Task: estimate the rev-vdW-DF2 result for Ir(CH$_2$CHCH$_2$)$_2$(CH$_2$CHCH) on the (111) surface of iridium.
Answer: net Bader charge of the adsorbate -0.17 e, adsorbate-induced work function change, one adsorbate per 1.61 nm² -1.05 eV and wavenumber of the stiffest harmonic adsorbate mode 3099 cm⁻¹

Q: What does binary-encounter-Bethe (BEB) theory on Hartree-Fock orbitals with an ωB97M-V threshold give for gaseous AlF(OH) (name: fluoro(hydroxo)aluminium) (remark: not checked against measurements)?
A: The electron-impact ionisation rate coefficient for Maxwellian electrons at kT = 2 eV is 2e-16 m³/s, the electron-impact ionisation rate coefficient for Maxwellian electrons at kT = 3 eV is 1.2e-15 m³/s, the electron-impact ionisation rate coefficient for Maxwellian electrons at kT = 5 eV is 6.9e-15 m³/s and the electron-impact ionisation rate coefficient for Maxwellian electrons at kT = 10 eV is 3.4e-14 m³/s.

Task: estimate the r²SCAN+rVV10 result for Ce-substituted Pbca HfO$_2$ (antipolar orthorhombic), Ce/(all cations) = 6.25% (on a (111) polar-phase template at +2% epitaxial strain, in its own energetically favored orientation, one Hf$_{30}$Ce$_2$O$_{64}$ quasirandom configuration) (remark: not checked against measurements).
Answer: minimum pseudocubic lattice parameter 5.078 Å, b$_{pc}$ (a$_{pc}$ ≤ b$_{pc}$ ≤ c$_{pc}$) 5.110 Å and pseudocubic long-axis length 5.281 Å

Task: estimate the r²SCAN with HSE06 band edges result for gallium-site vanadium in zincblende gallium(III) phosphide (F$\bar{4}$3m, no. 216) (growth conditions chosen to minimise the dopant's formation energy, chemical potentials of -1.63 eV (V) and -0.9 eV (Ga) referenced to the elements) (remark: not converged with the cell's size; not checked against measurements).
Answer: formation energy at the VBM for charge state +1 1.37 eV

Q: What does r²SCAN on r²SCAN+rVV10 geometries give for the adsorbed product of the step Hf(NMe2)4 → Hf(NMe2)3* + NMe2* on bare monoclinic HfO2(-111) (coverage 0.76 per nm²) (remark: the product may have lower forms)?
A: The adsorbate-induced vacuum level shift relative to the adsorbate-free surface is -0.75 eV.

Q: What does PBEsol give for Mo_4/SiO$_2$(101) (α-cristobalite, 2.4 OSiMe3 nm⁻², 2.4 OH nm⁻²) (most stable configuration found, no reaction with the surface) (remark: the same calculation in r2SCAN+rVV10 missed its lab check; may include a change of the surface itself; an atom lies within the surface; rests on an intact structure that is metastable against reacting with the surface)?
A: The ΔE per atom relative to bulk metal is 3.61 eV, the mean adsorption energy per atom relative to free atoms (positive = exothermic) is 3.51 eV and the reaction energy for dissociation into adsorbed fragments of 2 and 2 atoms is 3.26 eV.

Task: estimate the transition-state theory on optB88-vdW//r²SCAN+rVV10 result for the reaction Ru(EtCp)2 → C14H17Ru* + H* (by C-H scission; Ru(EtCp)2 = bis(ethylcyclopentadienyl)ruthenium) at a full inhibitor layer of aniline (bound by aniline → C6H6N* + ½ H2; 2.0 per nm²), less one molecule per cell, on bare (110) face of tungsten (lateral cell area 1.48 nm², under 10 Pa of gas) (remark: not checked against measurements; with estimated vibrations).
Answer: log10 of the net turnover frequency in s⁻¹ at 150 °C, neglecting competing reactions 4.2, log10 of the net turnover frequency in s⁻¹ at 250 °C, neglecting competing reactions 4.1 and log10 of the net turnover frequency in s⁻¹ at 350 °C, neglecting competing reactions 4.1

Q: What does HSE06 give for a dangling bond on an N atom bonded to three Ga, near SiO$_2$/polar-Al$_{0.25}$Ga$_{0.75}$N interfaces (0.9 Å into the Al0.25Ga0.75N from interface 2, the N face, (000-1), of Al0.25Ga0.75N against SiO2, total charge 0, reaction: N• + H2 → N-H + H) (remark: one path at one site in one model; not checked against measurements)?
A: The reaction energy, ΔE is -0.42 eV.

Q: What does LAK on r²SCAN geometries give for a Zn atom (neighbours O at 1.93, 1.95 and 2.03 Å; H at 1.85 Å; nearest metal In at 2.96 Å; 1.85 Å from the defect) at an O vacancy holding one H (charge +1; as H on metal; the missing O was bonded to 1 In and 2 Zn; nearest metals In at 1.9 Å, Zn at 2.2 Å, Zn at 2.3 Å, Zn at 3.3 Å and In at 4.1 Å) in amorphous InGaZnO4 of low density (5.24 g/cm³) (remark: such values missed their lab check; a learned potential made the glass; includes a lasting rearrangement of the glass)?
A: The ⁶⁷Zn quadrupole coupling constant (C_Q) is 31.0 MHz and the asymmetry parameter η of the electric field gradient tensor is 0.48.

Task: estimate the harmonic transition-state theory on optB88-vdW//rev-vdW-DF2 result for the Langmuir–Hinshelwood step Al(CH$_3$)$_2$* + MoO$_2$Br$_2$* → Al(CH$_3$)$_2$Br* + MoO$_2$Br* on Mo(110) (remark: the same calculation in rev-vdW-DF2 missed its lab check on barriers; only an estimate, as no saddle converged; a reactant or product has no intact minimum).
Answer: base-10 logarithm of the per-site forward rate constant in s⁻¹ at 200 °C and unit coverages 8.8, base-10 logarithm of the per-site forward rate constant in s⁻¹ at 300 °C and unit coverages 9.4 and base-10 logarithm of the per-site forward rate constant in s⁻¹ at 400 °C and unit coverages 9.8

Task: estimate the HSE06 result for oxygen vacancy with 2 incorporated fluorine atoms near the interface of amorphous Al$_2$O$_3$ on amorphous InGaZn$_4$O$_7$ (depth in a-Al$_2$O$_3$ = 0.4 Å, relative to interface 2) (remark: one site in one model; not checked against measurements).
Answer: energy released on binding 2 free F atoms at constant charge 0 10.46 eV

Task: estimate the HSE06 result for the complex formed by silicon-site carbon and silicon-site phosphorus in beta-silicon nitride (charge 0, spin 1/2, about C1 symmetry, nucleus: N with 1 P at 1.54 Å and 1 Si at 1.66 Å, 2.51 Å from the atom with the most spin).
Answer: net p-electron spin within the atom's projector augmented-wave sphere 0.012 electrons

Task: estimate the LDA on r²SCAN+rVV10 geometries result for a free-standing (112) film of 8 cation layers cut from tetragonal (P42/nmc) ZrO2 (indexed on a 3.6 × 3.6 × 5.2 Å cell, with 3 × (O added as a peroxide) on each face per 37 Å² cell) (remark: not checked against measurements).
Answer: surface formation energy (mean of both faces, relative to the crystal and free O2 at 0 K) 1.71 J/m2, E$_{rel}$ w.r.t. monoclinic P21/c bulk and O$_2$(g) at 0 K 549.3 meV per cation, parent bulk phase energy with the monoclinic (P21/c) bulk set to zero 54.7 meV per cation, chemisorption energy per O from O$_2$ as a peroxo species on the bare film (negative when favoured) -0.064 eV and magnitude of the vacuum potential step across the slab 0.00 eV

Q: What does rev-vdW-DF2 give for H diffusion toward the bulk at the Si-terminated NiSi$_2$(111) surface (H coverage 2.0 atoms/nm², from the most stable surface site to the most stable subsurface site up to 2.58 Å deep) (remark: not checked against measurements)?
A: The ZPE-uncorrected overall barrier is 1.68 eV, the ZPE-corrected barrier minus uncorrected barrier is -0.06 eV and the frequency factor at 300 °C is 7.9e+12 s⁻¹.

Task: estimate the RPBE result for a substitutional niobium dopant in hcp ruthenium metal (remark: the same calculation in PBEsol missed its lab check).
Answer: lowest eigenvalue of the elastic dipole tensor (positive for lattice expansion) 6.9 eV, P$_2$, elastic dipole tensor eigenvalue with P$_1$ ≤ P$_2$ ≤ P$_3$ (positive for expansion) 6.9 eV and highest principal component of the elastic dipole tensor, P$_{max}$ (positive for expansion of the host) 8.7 eV

Q: What does ωB97M-V//ωB97X-D3(BJ) give for the gas-phase dissociative electron attachment e⁻ + TiF4(C2H4) → TiF3(C2H4) + F⁻ (remark: not checked against measurements)?
A: The thermochemical reaction threshold ΔE(0 K) is 1.82 eV.